Calculations on the reaction Mo(CO)6 → Mo(CO)5* + CO at a full inhibitor layer of trichloro(propyl)silane (bound by Si(nPr)Cl3 + H* → SiC3H7Cl2* + HCl; 2.7 per nm²), less one molecule per cell, on amorphous Al2O3 with 7.2 OH per nm² (1.11 nm² cell, gas at 10 Pa) with transition-state theory on rev-vdW-DF2//r²SCAN+rVV10 (remark: not checked against measurements; an unconfirmed saddle; one patch of a glass that a learned potential made; the separated products may be too high; the slab has a lower form; with estimated vibrations) yield a base-10 logarithm of the per-site net rate in s⁻¹ at 150 °C, assuming no competing reactions of -11.8, a base-10 logarithm of the per-site net rate in s⁻¹ at 250 °C, assuming no competing reactions of -9.7 and a base-10 logarithm of the per-site net rate in s⁻¹ at 350 °C, assuming no competing reactions of -8.2.
With HSE, we obtain for a near-interface Ga dangling bond with three N back-bonds at SiO2 on both polar faces of Al0.25Ga0.75N (0.6 Å into the Al0.25Ga0.75N from interface 1, the metal face, (0001), of Al0.25Ga0.75N against SiO2, total charge 0, reaction: Ga• + HCl → Ga-Cl + H) (remark: one path at one site in one model; the released atom ends up bonded, not free; an end point may not be fully relaxed; may include a change elsewhere in the stack; the path dips below its start; not checked against measurements) a ΔE_rxn of -0.65 eV.
Calculations on the reaction [C4H4N]* + Ru(EtCp)2 → EtCp* + [C4H4N]Ru(EtCp)* (Ru(EtCp)2 = bis(ethylcyclopentadienyl)ruthenium) at a full inhibitor layer of pyrrole (bound by pyrrole → C4H4N* + ½ H2; 3.9 per nm²) on clean (100) surface of TiN (1.78 nm² periodic slab, gas held at 10 Pa) with transition-state theory on r²SCAN+rVV10 (remark: not checked against measurements; from a constrained structure, not a true saddle; the constraint may raise the top; with estimated vibrations) yield an Arrhenius parameter E_a for the rate constant from the adsorbed state at 250 °C of 2.40 eV, a log10 of the prefactor of the reaction from the adsorbed state in s⁻¹ at 250 °C of 13.5, a log10 of the rate constant from the adsorbed state in s⁻¹ at 250 °C of -9.7, a log k_b (base 10, backward reaction, s⁻¹) at 250 °C of 8.3 and a log10 of the one-way (forward) rate per site in s⁻¹ at 250 °C, with no reverse reaction of -20.0.
Calculations on an In atom (bonded to 5 O; to 4 O without the defect; 3.98 Å from the defect) at interstitial H (charge -1; as H on metal; nearest metals In at 1.8 Å, In at 2.1 Å, Ga at 3.3 Å, Zn at 3.4 Å and In at 3.6 Å) in amorphous In-Ga-Zn oxide (In:Ga:Zn = 2:2:1) with r²SCAN (remark: not checked against measurements; a learned potential made the glass; usually not the lowest form at this charge; without the cell's charged background, about 0.2 eV higher per unit of positive charge; with the core hole its sign may differ) yield an initial-state chemical shift of the In 1s binding energy from its mean in the defect-free film of -0.13 eV and an initial-state chemical shift of the In 1s XPS binding energy from the same atom's defect-free value of -0.16 eV.
Calculations on an O atom (bonded to H and C, and to Hf of the surface; donating an H bond to O) of intact adsorbed iPrOH on hydroxyl-covered monoclinic HfO2(-111) with OH densities of 2.3 nm⁻² (terminal) and 2.3 nm⁻² (bridging) (surface coverage 0.76 nm⁻²) with HSE06 ΔSCF on r²SCAN+rVV10 geometries (remark: not checked against measurements) yield a core-level O 1s binding-energy shift (relative to O bonded to H and C in gaseous iPrOH) of -0.86 eV.
With one-shot HSE06 on r²SCAN+rVV10 orbitals and geometries, we obtain for an isolated slab with 8 metal-atom layers built from bulk ferroelectric Pca21 ZrO2 in the (110) orientation (P ∥ c, 1 × (O → 2 Cl) per face, 37 Å² cell) (remark: this method missed its lab check; the k-mesh can miss a band edge) a bulk-referenced ionization potential (average of the two surfaces) of 9.52 eV.
With r²SCAN+rVV10, we obtain for the reaction C4H7O* + H2O → butanal + OH* at a full inhibitor layer of butanal (bound by butanal → C4H7O* + ½ H2; 4.0 per nm²) on clean W(110) surface (cell footprint 1.48 nm²) an atoms-in-molecules (AIM) charge of the reacting H atom at the transition state of 0.47 e.
Calculations on polar orthorhombic (Pca21) ZrO2 with Er on 12.5% of the cation sites and compensating vacancies on 3.12% of the O sites (stress-free, one quasi-random Zr28Er4O62 cell) with r²SCAN+rVV10 (remark: not checked against measurements; a more distorted form of the stress-free polar phase is lower) yield a mean optical dielectric constant of 4.87.
Calculations on an N atom (in C6H20N4Ta; bonded to 2 C and Ta; one of 3 alike) of the adsorbed product of the step N-Ta(NMe2)4* + NH3 → N-Ta(NH2)(NMe2)3* + HNMe2 (earlier: Ta(NMe2)5 binds at N-H and loses NMe2 as HNMe2) on β-Si3N4(0001) with 6.0 NH2 and 6.0 NH per nm² (coverage 0.67 per nm²) with r²SCAN on r²SCAN+rVV10 geometries (remark: the product may have lower forms) yield a net Bader charge of the nitrogen atom in the ground state of -1.23 e, a q_Bader(N) with the core hole (hole charge included) of -1.18 e, a change in adsorbate Bader electron population from the ground state to the core-hole state (overestimates electron transfer) of 0.15 and a range of initial-state N 1s core-level shifts among like atoms (max − min) of 0.11 eV.
Calculations on SiN(CH3)2* + H* → HN(CH3)2* + Si* on the Si-terminated IrSi(011) surface (b < a < c) with rev-vdW-DF2 (remark: this method missed its lab check) yield an E_act vs. separately adsorbed reactants of 1.00 eV.
Calculations on the I–vacancy complex in Ir (iridium) (Fm-3m) (vacancies in thermal equilibrium, HI and H2 partial pressures of 1 bar each, neglecting compound formation) with r²SCAN+rVV10 on rescaled r²SCAN geometries (remark: not checked against measurements) yield a log10 of the equilibrium concentration of dissolved I in atoms per host atom at 100 °C of -68.7, a log10 of the equilibrium concentration of dissolved I in atoms per host atom at 400 °C of -40.2 and a log10 of the equilibrium concentration of dissolved I in atoms per host atom at 800 °C of -26.9.
Calculations on the dissociation of adsorbed CH2CHC into adsorbed CHCHC and H on Mo(110) with rev-vdW-DF2 (remark: not checked against measurements) yield a reaction energy for separately adsorbed reactants and products of -0.47 eV.
Calculations on a-In-Ga-Zn-O (In:Ga:Zn = 3:1:2) containing an H_i defect (E_F − E_CBM = 0, Δμ = 0 with respect to ½H2) with DD-PBE0 (remark: a learned potential made the glass; the activation energy is too high, to judge by measurements) yield a standard deviation across samples of the minimum formation energy plus long-range diffusion barrier, charge +1 of 0.15 eV.
With r²SCAN-D4//ωB97X-D3(BJ), we obtain for the gas-phase dissociative ionization e⁻ + Mo(PhEt)(CO)3 → Mo(CO)3⁺ + PhEt + 2 e⁻ (PhEt: ethylbenzene) (remark: not checked against measurements) a thermodynamic energy threshold E_thr at 0 K of 10.83 eV.
With DD-PBE0, we obtain for nitrogen incorporated in place of oxygen in an amorphous oxide of In, Ga and Zn in the atomic ratio 2:1:2 (O site with bonds of 1.88 Å to Zn, 2.07 Å to Ga, and 2.16 and 2.34 Å to In before substitution) (remark: a learned potential made the glass; not checked against measurements, and a related check on crystals missed; a single hole may be bound too weakly; one site in one model) an effective electron correlation energy (U) of -0.12 eV.
With ωB97M(2)//PBE0-D3(BJ), we obtain for the gas-phase reaction GeCl3(NMe2) → GeHCl3 + MeN=CH2 (remark: not checked against measurements) an enthalpy of activation at 298 K (one step) of 313.8 kJ/mol.
With ωB97X-D3(BJ), we obtain for the gas-phase ligand-exchange reaction AlH(CH3)2 + BCl3 → AlH(CH3)Cl + BCl2CH3 an Al–C interatomic distance for the bond that reacts in the first reactant of 1.95 Å, a Mayer bond order of the first reactant's reacting aluminum–carbon bond of 1.06, an Al Hirshfeld charge (first reactant) of 0.55 e, a length of the reacting B–Cl bond in the second reactant of 1.74 Å, a Mayer bond order in reactant 2 of the B–Cl bond involved in the reaction of 1.33 and a net atomic charge of B in the second reactant from Hirshfeld analysis of 0.16 e.
With r²SCAN, we obtain for the Σ75 (7-51)[11-2] symmetric tilt grain boundary in rock-salt HfN (remark: not checked against measurements) a work of separation from the relaxed surface energies of the pristine crystal of 3.17 J m⁻² and a work of separation of the perfect crystal along the grain boundary planes of 5.05 J m⁻².
Calculations on polar orthorhombic (Pca21) Hf0.5Zr0.5O2 with Eu on 18.8% of the cation sites and compensating vacancies on 4.69% of the O sites (stress-free, one quasi-random Hf13Zr13Eu6O61 cell) with GGA-PBEsol (remark: not checked against measurements; the polar phase is strongly distorted; a more distorted form of the stress-free polar phase is lower) yield a unit-cell parameter a of 5.250 Å, a b of 5.138 Å and a unit-cell dimension along the c axis of 5.149 Å.
Calculations on the isolated neutral He–Xe diatomic system (sign convention: + for a positive Xe end, state: lowest found) with scalar-relativistic r²SCAN yield a dipole moment with the atoms 2.4 Å apart of -0.36 D, a dipole moment with the atoms 2.6 Å apart of -0.23 D, a dipole moment with the atoms 2.8 Å apart of -0.15 D, a dipole moment with the atoms 3 Å apart of -0.09 D and a dipole moment with the atoms 3.25 Å apart of -0.05 D.
Calculations on the isolated neutral Si–Mo diatomic system (zero of energy at infinitely separated atoms, lowest electronic state obtained) with scalar-relativistic CCSD(T) (remark: not checked against measurements; less sure, as one determinant describes the pair poorly) yield an interaction energy at a separation of 1.3 Å of 26.79 eV.
Calculations on an In atom (bonded to 6 O; to 5 O without the defect; 3.63 Å from the defect) at an O vacancy (charge 0; the missing O was bonded to 1 In, 2 Ga and 1 Zn; nearest metals Ga at 1.7 Å, Zn at 1.8 Å, In at 2.4 Å, Ga at 2.5 Å and Ga at 3.4 Å) in amorphous InGaZnO4 of low density (5.53 g/cm³) with r²SCAN (remark: not checked against measurements; a learned potential made the glass; with the core hole its sign may differ) yield an initial-state chemical shift of the In 1s binding energy from its mean in the defect-free film of -0.17 eV and an initial-state chemical shift of the In 1s XPS binding energy from the same atom's defect-free value of -0.04 eV.
Calculations on interstitial Ca in a-SiCN:H with 39 at.% H (in the +2 charge state, mean over the most stable site of each cell) with r²SCAN (remark: this method missed its lab check; the glass is a bond-switching model) yield a nearest-neighbor distance of Ca of 2.38 Å.
Calculations on a Ga atom (neighbours O at 1.83, 1.84, 1.88 and 1.92 Å; nearest metal Ga at 3.10 Å; 4.45 Å from the defect) at an O vacancy holding one H (charge 0; as H on metal; the missing O was bonded to 2 Ga and 1 Zn; nearest metals Ga at 1.8 Å, Ga at 2.0 Å, Zn at 2.1 Å, Ga at 2.9 Å and Ga at 3.6 Å) in amorphous phase of In-Ga-Zn-O with 1:4:1 cation stoichiometry with LAK on r²SCAN geometries (remark: a learned potential made the glass; it may ionize in a larger cell; this form is never the stable one in HSE06) yield a local s spin magnetization inside the PAW sphere of 0.009 electrons, a spin-up minus spin-down p occupancy of the atom's PAW sphere of 0.006 electrons and a d contribution to the atomic spin moment inside the PAW sphere of 0.001 electrons.
With LAK with a full core hole on r²SCAN geometries, we obtain for the mean spectrum of 8 random O atoms in amorphous phase of In-Ga-Zn-O with 1:1:2 cation stoichiometry (defect-free quenched configuration #3, spectral broadening 1 eV, measured ZnO peak used as the energy calibration standard) (remark: not checked against measurements; a learned potential made the glass) an O K-edge peak absorption cross section (single peak) of 0.95 Mb.
With HSE06 band edges on the r²SCAN+rVV10 line-up, we obtain for a short-circuited ZrB2(0001)/Al0.75Sc0.25N(0001)/ZrB2(0001) capacitor with a wurtzite film and B-terminated electrodes (abrupt-interface single-domain slab with 8 cation planes, minority cations forming ordered zigzag chains, film lattice imposed in plane on AlB2-type ZrB2) (remark: this method missed its lab check) a Schottky barrier for electrons Φ_Bn (P away from the contact) of 2.04 eV, an n-type SBH (polarization into the interface) of 3.22 eV, a hole Schottky barrier height with polarization pointing away from the interface of 3.18 eV and a Φ_p (P pointing toward the interface) of 1.99 eV.
Calculations on Hf(NEtMe)4 adsorbed on a free monolayer of h-BN (undissociated, 0.74 molecules/nm²) with rev-vdW-DF2//r²SCAN+rVV10 (remark: not checked against measurements) yield an adsorption energy E_ads (negative = exothermic) of -0.70 eV.
With ωB97X-D3(BJ), we obtain for the transition state (TS) of WCl5(g) + cyclo[NHSiH2NHSiH2](g) → W(NHSiH2NHSiH2Cl)Cl4(g) (doublet path; second reactant: a molecular model of a silazane ring of two Si; surface modeled: silicon nitride) a breaking tungsten–chlorine bond distance of 2.51 Å, a Mayer bond order for the W-Cl bond being cleaved of 0.55, a breaking silicon–nitrogen bond distance of 2.02 Å, a Mayer bond order for the Si-N bond being cleaved of 0.61, a distance between the W and N atoms of the bond being made of 2.07 Å and a Mayer bond order between the bond-forming W and N atoms of 0.72.
Calculations on an O vacancy with added NH near the interface of amorphous Al2O3 on bixbyite In2O3(001) (at a depth of 0.1 Å in amorphous Al2O3 from interface 1) with HISS (remark: one site in one model; a nearby site is lower; a lower state of another sort isn't counted; a lower structure may be missing; not checked against measurements) yield an E_b (positive if bound) relative to an isolated NH radical at fixed charge +2 of 0.49 eV, a binding energy (positive if bound) relative to a free NH radical (Fermi level at the VBM of bixbyite In2O3) of 0.49 eV and a binding energy (positive if bound) relative to a free NH radical (Fermi level at mid-gap of bixbyite In2O3) of 1.41 eV.
With DD-PBE0, we obtain for interstitial O in amorphous In-Ga-Zn oxide (In:Ga:Zn = 2:3:1) (at a site where it rests at charge 0 as a peroxide ion, with O bonded to Ga at 1.89 Å, In at 2.37 Å, and O bonded to Ga at 1.94 Å, In at 2.20 Å) (remark: a learned potential made the glass; not checked against measurements, and a related check on crystals missed; a single hole may be bound too weakly; one site in one model) an effective electron correlation energy (U) of -0.80 eV.
With r²SCAN+rVV10, we obtain for the band of the antisymmetric Hf-N stretch of N bonded to two C and Hf (mixed with the rock of CH3 bonded to N; one mode per cell) at the reacting site after the step N-H* + Hf(NMe2)4 → N-Hf(NMe2)3* + HNMe2 on NH2/H-terminated AlN(10-10) (one NH2 on each surface Al, one H on each surface N) (cell covering 0.9 square nanometres) (remark: not checked against measurements; noisy force constants; the product may have lower forms; less sure, as it couples to atoms that were held) an integrated IR absorption intensity per cell, polarised along the surface normal of 1.5 km/mol.
With r²SCAN+rVV10//rev-vdW-DF2, we obtain for Pt(MeCp)(CH2)(CH3)2 adsorbed on Si-terminated PtSi(011) (axes b < a < c) (remark: the same calculation in rev-vdW-DF2 missed its lab check) a formation energy relative to Pt(s), CH4(g) and H2(g) of 8.07 eV.